At the r²SCAN+D3(BJ) level, RhZnSb(110) surface (F-43m, #216) (17.1 Å film) shows a N(E) within ~0.2 eV of EF of 0.518 states/eV per atom.

According to PET-OMat-S (machine-learned potential), Hf₅ZrN₆ (P-6, #174) has a vt (polycrystal) of 3.122 km/s and a Debye temperature (elastic) of 442.1 K.

According to HSE06, VRh₂Ga(110) surface (P4/mmm, #123) (3.9 Å film) has a N(E) within ~0.2 eV of EF of 0.826 states/eV per atom.

According to SCAN+rVV10, a hafnium substitutional on niobium (HfNb) (site 2 of 2) in NbRh (Pmma, #51) (1 in 12) has a N(E) within ~0.4 eV of EF of 0.832 states/eV per atom.

According to r2SCAN, the neutral tellurium self-interstitial (Teᵢ) in CuHgInTe₃ (Cm, #8) (36-atom cell, from the pure elements) has a formation enthalpy of 1.9 eV.

According to rev-vdW-DF2, an isolated sheet of lanthanum dibromide (R3m, #160) (4 layers) has a ⟨dNN⟩ of 3.041 angstrom, a vertical distance between the top and bottom atoms of 24.61 angstrom and a mean interlayer distance of 6.920 angstrom.

According to N12, a neutral tin antisite on the gallium site (SnGa) (site 1 of 2) in ZnGa₂SnN₄ (I-4, #82) (40-atom cell, from the pure elements) (remark: doubtful: it includes the strain energy of another functional's geometry) has a formation enthalpy of 2.1 eV.

At the r2SCAN level, CuZnAs (F-43m) shows a volume per atom of 16 A^3/atom.

According to HSE06, the (10-11) surface of Ta6Co7 (R-3m) (12.3 Å film) has a calculated bandgap energy of 0.0 eV.

According to AM05, scheelite-type calcium molybdate(101) surface (9.5 Å film) has an ionization energy of 5.8 eV.

According to PBEsol, a neutral vacant fluorine site (VF) (next to 1 Ca, 8 F, 2 La and 1 Na) in NaCaLaF₆ (P3, #143) (27-atom cell, from the pure elements) has a formation enthalpy of 6.5 eV.

At the PBEsol+SOC level, the (101) surface of U3Si (I4/mcm) (9.7 Å film) (remark: doubtful: it includes the strain energy of another functional's geometry) shows a γ_surf of 2.0 J/m^2.

According to HSE06, Ge₅Si (P2₁/m, #11) has a calculated bandgap energy of 0.8 eV.

At the HSE06 level, Na₃Ag₂AuC₆ (C2/m, #12) shows a volume per atom of 19 A^3/atom.

According to HSE06, a neutral Sc-on-Co antisite in Sc3CoZn2 (P4/mmm) (24-atom cell, from the pure elements) (remark: doubtful: it includes the strain energy of another functional's geometry) has a formation enthalpy of 2.8 eV.

At the HSE06 level, the (010) surface of Cs4RuO4 (C2/m) (9.9 Å film) shows a net magnetization of 0.2 μ_B/atom.

At the HISS level, Nb substituting for Pt in PtCu3 (Pm-3m) (1 in 8) shows a N(E) within ~0.4 eV of EF of 0.244 states/eV per atom.

According to PET-OMat-S (machine-learned potential), Pd2Au2Cu (C2/m) has an incompressibility of 146 GPa.

According to PBEsol, Y₃Sn₃Ge (Cmcm, #63) has a volume per atom of 25 A^3/atom.

At the r2SCAN level, Mg₅Ni(110) surface (P4/mmm, #123) (6.6 Å film) shows a ⟨dNN⟩ of 2.842 angstrom, a vertical distance between the film's topmost and bottommost nuclei of 4.539 angstrom and a min. internuclear distance of 2.469 angstrom.

According to r²SCAN+rVV10, Y₂IrNi(010) surface (Amm2, #38) (5.8 Å film) has a work function φ of 3.8 eV.

At the r²SCAN+D3(BJ) level, a neutral strontium antisite on the barium site (SrBa) in Ba₂Sr₇ (P-31m, #162) (27-atom cell, Ba-rich) shows a formation enthalpy of 0.0 eV.

At the PET-MAD-S 1.6 (machine-learned potential) level, BaTa₂Se₂S₄ (Cm, #8) (remark: doubtful: the cell and its end members may not have kept one structure) shows an alloy formation enthalpy from the C2/m parent compounds BaTa₂S₆ and BaTa₂Se₆ of -5.401 meV per atom.

According to PBEsol, Nb₂Ru (I4/mmm, #139) has a Debye temperature (elastic) of 329.9 K.

At the PBEsol+D3(BJ) level, Mg₆Bi₂N (Fm-3m, #225) (remark: doubtful) shows a N(E) within ~0.4 eV of EF of 0.348 states/eV per atom.

According to HSE06, an aluminum substitutional on titanium (Al_Ti) (site 1 of 2) in Ti₂VMoC₄ (R3m, #160) (1 in 8) (remark: doubtful: the cells may differ in a second way, such as a distortion that only some of them made, so their differences needn't come from the stated change) has a N(E) within ~0.4 eV of EF of 0.210 states/eV per atom.

At the PBEsol level, the neutral carbon self-interstitial (Cᵢ) in Zr₈C₃N₂ (C2/m, #12) (26-atom cell) shows a N(E) within ~0.4 eV of EF of 0.341 states/eV per atom.

According to PBEsol, InMnGaF₆(11-20) surface (P312, #149) (10.9 Å film) has an ionization energy of 5.5 eV.

At the r²SCAN+SOC level, Sr₂IrCd₂ (C2/m, #12) shows a N(E) within ~0.4 eV of EF of 0.502 states/eV per atom.

According to r²SCAN+D3(BJ), Ga4Se3S (Cm) has a formation energy from the elements of -0.7 eV per atom.

According to PBEsol, a sulfur substitutional on selenium (SSe) (next to 3 Cd and 3 Pb) in Pb₄CdSe₂Te₃ (Cm, #8) (1 in 6) has an a of 7.612 angstrom, a lattice constant b of 4.388 angstrom, a unit-cell parameter c of 18.01 angstrom, an average nearest-neighbor distance at the 6-coordinate dopant site of 2.920 angstrom and a ΔV_atom/V_atom of -0.663 %.

At the r2SCAN level, NbRh₂Zn(100) surface (I4/mmm, #139) (8.1 Å film) shows a work function φ of 4.5 eV.